First-principles data

## lanthanum-doped cubic SrTiO₃ (space group Pm-3m), 3.7% Sr-site substitution, 6.2×10²⁰ cm⁻³, regularly spaced neutral dopants, constrained to the pristine r2SCAN cell, no SO coupling
TASK on r2SCAN geometries results
remark: not checked against measurements; forms that distort the whole host were lower
free-electron-to-donor ratio n/N_D: 1

## BAs (F-43m) with Si on 3.12% of the B sites (1.1×10²¹ cm⁻³), periodic array of neutral dopants, at the undoped r2SCAN lattice, no spin-orbit coupling
HSE06 on r2SCAN geometries results
remark: not checked against measurements
free-electron-to-donor ratio n/N_D: 1
theoretical undoped band-gap energy E_g0: 1.820 eV

## cubic diamond (Fd-3m) with 1.56% substitution of C by As (dopant density 2.8×10²¹ cm⁻³), regularly spaced neutral dopants, constrained to the pristine r2SCAN cell, no SO coupling
LAK on r2SCAN geometries results
remark: not checked against measurements
free-electron-to-donor ratio n/N_D: 1

## wurtzite CdSe (P63mc) with I on 6.25% of the Se sites (1.1×10²¹ cm⁻³), periodic array of neutral dopants, at the undoped r2SCAN+rVV10 lattice, no spin-orbit coupling
HSE06 on r2SCAN geometries results
remark: not checked against measurements
free-electron-to-donor ratio n/N_D: 1
theoretical undoped band-gap energy E_g0: 1.565 eV

## tellurium-doped GaSb (F-43m) with a dopant concentration of 2.7×10²⁰ atoms/cm³ (1.56% of the antimony replaced), ordered neutral dopants, r2SCAN+rVV10 lattice parameters of the pristine host, spin-orbit coupling neglected
DFT (r2SCAN) results
remark: not checked against measurements
free-electron-to-donor ratio n/N_D: 1

## HfS₂:Ta (space group P-3m1) with Ta substituting 11.1% of Hf, [Ta_Hf] = 1.7×10²¹ cm⁻³, bulk layered structure, periodically repeated neutral impurities, r2SCAN+rVV10 lattice of the pure host, spin-orbit coupling not included
r2SCAN on r2SCAN+rVV10 geometries results
remark: not checked against measurements; one dopant per cell can't show mixed charge states
free-electron-to-donor ratio n/N_D: 1

## I-doped 2H-MoS₂ (P63/mmc, 6.25% of S sites substituted, 2.3×10²¹ cm⁻³), bulk layered structure, periodically repeated neutral impurities, r2SCAN+rVV10 lattice of the pure host, spin-orbit coupling not included
LAK on r2SCAN+rVV10 geometries results
remark: not checked against measurements; one dopant per cell can't show mixed charge states
free-electron-to-donor ratio n/N_D: 1

## wurtzite-phase CdS (P6_3mc) with an Br concentration of 5.5×10²⁰ cm⁻³ (2.78% of the S sites), ordered neutral dopants, r2SCAN+rVV10 lattice parameters of the pristine host, spin-orbit coupling neglected
TASK on r2SCAN geometries results
remark: not checked against measurements
free-electron-to-donor ratio n/N_D: 1